r2SCAN+rVV10 predicts that the reaction O-H* + HfCl4 → O-HfCl3* + HCl at a full inhibitor layer of dichlorodimethylsilane (bound by SiMe2Cl2 + H* → SiC2H6Cl* + HCl; 2.8 per nm²), less one molecule per cell, on a-SiO2 with an OH site density of 4.1 sites/nm² (slab cell with a surface area of 1.45 nm²) (remark: one patch of a glass that a learned potential made; the slab has a lower form) has a q_Bader of the reacting O atom at the transition state of -1.50 e, a q_Bader of the reacting H atom at the transition state of 0.45 e, a q_Bader of the reacting Hf atom at the transition state of 2.50 e and a q_Bader of the reacting Cl atom at the transition state of -0.48 e.